Calculated properties

1. LaZnSi [I41md], neutral H interstitial, 30-atom cell: HISS density of states N(E) averaged over approximately E<sub>F</sub> ± 0.4 eV 0.415 states/eV per atom
2. hexagonal MgAlB<sub>4</sub> [P6/mmm], substitutional In on the Mg site (InMg), 1/4 substitution: DFT (PBEsol) density of states N(E) averaged over approximately E<sub>F</sub> ± 0.4 eV 0.097 states/eV per atom
3. orthorhombic Pt<sub>3</sub>Si, substitutional Ga on the Si site (GaSi), 1/8 substitution: N12 density of states N(E) averaged over approximately E<sub>F</sub> ± 0.4 eV 0.337 states/eV per atom
4. tetragonal RuZnSn<sub>4</sub> [I4/mcm], substitutional Ag on the Ru site (AgRu), 1/4 substitution: BEEF-vdW density of states N(E) averaged over approximately E<sub>F</sub> ± 0.4 eV 0.432 states/eV per atom
5. rhombohedral MgSc<sub>2</sub>Pd<sub>4</sub>Sn [R-3m], neutral missing Sn atom (VSn), calculated in a cell of 32 atoms: DFT (PBEsol) density of states N(E) averaged over approximately E<sub>F</sub> ± 0.4 eV 0.524 states/eV per atom
6. tetragonal TaRhNi<sub>2</sub> [P4/mmm]: r²SCAN+rVV10 density of states N(E) averaged over approximately E<sub>F</sub> ± 0.4 eV 0.444 states/eV per atom
7. tetragonal Sr<sub>2</sub>Pt<sub>4</sub>Zn<sub>3</sub>Al [P-4m2], substitutional Cu on the Pt site (CuPt) (site 2 of 3), dopant: Cu, 5%: vdW-DF3-opt2 density of states N(E) averaged over approximately E<sub>F</sub> ± 0.4 eV 0.362 states/eV per atom
8. rhombohedral Pt<sub>3</sub>B<sub>2</sub> [R-3c]: DFT-LDA density of states N(E) averaged over approximately E<sub>F</sub> ± 0.4 eV 0.147 states/eV per atom
9. L12 CrPt<sub>3</sub>, substitutional Co on the Cr site (CoCr), 1/8 substitution: SCAN+rVV10 (remark: doubtful: the run may have ended in a false, metastable or unconverged electronic or spin state) density of states N(E) averaged over approximately E<sub>F</sub> ± 0.4 eV 1.090 states/eV per atom, spin polarization near E<sub>F</sub> 31.75 %, total spin magnetic moment of the cell 25.72 μ_B, maximum local spin moment 3.191 μ_B
10. tetragonal MgZr<sub>12</sub>Al<sub>3</sub> [P4/mmm], substitutional Pb on the Al site (PbAl) (site 2 of 2), 1/6 substitution: vdW-DF2 density of states N(E) averaged over approximately E<sub>F</sub> ± 0.4 eV 0.982 states/eV per atom
11. PdPt3Ge2 [Pmc21]: HISS density of states N(E) averaged over approximately E<sub>F</sub> ± 0.4 eV 0.139 states/eV per atom
12. tetragonal PdNiCu [I4mm], neutral antisite Cu on the Ni sublattice (CuNi), calculated in a cell of 27 atoms: DFT (PBEsol) density of states N(E) averaged over approximately E<sub>F</sub> ± 0.4 eV 1.236 states/eV per atom, spin polarization near E<sub>F</sub> -36.39 %, maximum local spin moment 0.513 μ_B
13. tetragonal strontium copper oxychloride [I4/mmm], neutral missing O atom (VO), calculated in a cell of 35 atoms: HSE06 hybrid DFT density of states N(E) averaged over approximately E<sub>F</sub> ± 0.4 eV 0.071 states/eV per atom
14. tetragonal Fe<sub>6</sub>Co<sub>2</sub>Pd<sub>3</sub>Ni [P4mm]: MS0 density of states N(E) averaged over approximately E<sub>F</sub> ± 0.4 eV 0.603 states/eV per atom, spin polarization near E<sub>F</sub> -53.48 %, maximum local spin moment 3.119 μ_B
15. hexagonal Sc<sub>3</sub>Ir<sub>2</sub>NiSn<sub>3</sub> [P-62m], substitutional In on the Sn site (InSn), dopant: In, 16.7%: HSE06 hybrid DFT density of states N(E) averaged over approximately E<sub>F</sub> ± 0.4 eV 0.283 states/eV per atom
16. AlB2-type magnesium diboride: LAK density of states N(E) averaged over approximately E<sub>F</sub> ± 0.4 eV 0.214 states/eV per atom
17. rhombohedral Y<sub>2</sub>Fe<sub>3</sub>Al [R-3m]: DFT (PBEsol) density of states N(E) averaged over approximately E<sub>F</sub> ± 0.4 eV 1.001 states/eV per atom, spin polarization near E<sub>F</sub> -25.18 %, maximum local spin moment 1.575 μ_B
18. hexagonal MgTa<sub>3</sub>B<sub>8</sub> [P6/mmm], neutral missing B atom (VB) (site 2 of 2), calculated in a cell of 48 atoms: HSE06 hybrid DFT density of states N(E) averaged over approximately E<sub>F</sub> ± 0.4 eV 0.204 states/eV per atom
19. rhombohedral Mg<sub>4</sub>Au<sub>2</sub>In [R-3m]: HSE06 hybrid DFT density of states N(E) averaged over approximately E<sub>F</sub> ± 0.4 eV 0.286 states/eV per atom
20. orthorhombic PdAu<sub>2</sub>Ag<sub>5</sub> [Pbam]: DFT-LDA density of states N(E) averaged over approximately E<sub>F</sub> ± 0.4 eV 0.293 states/eV per atom
21. monoclinic ordered Pt<sub>3</sub>Si<sub>0.25</sub>Ge<sub>0.75</sub> [Cm]: MS-PBEl density of states N(E) averaged over approximately E<sub>F</sub> ± 0.4 eV 0.360 states/eV per atom
22. tetragonal Cs<sub>3</sub>OsO<sub>4</sub> [I4/mmm]: GAM density of states N(E) averaged over approximately E<sub>F</sub> ± 0.4 eV 0.393 states/eV per atom, spin polarization near E<sub>F</sub> 83.36 %, maximum local spin moment 0.627 μ_B
23. orthorhombic V<sub>2</sub>MoGe<sub>6</sub> [C222]: r²SCAN+rVV10 density of states N(E) averaged over approximately E<sub>F</sub> ± 0.4 eV 0.454 states/eV per atom
24. monoclinic HfTi<sub>3</sub>Ni<sub>3</sub>Si<sub>5</sub> [Pm], neutral missing Ti atom (VTi) (next to 4 Ni, 6 Si and 2 Ti), calculated in a cell of 24 atoms: HISS density of states N(E) averaged over approximately E<sub>F</sub> ± 0.4 eV 0.397 states/eV per atom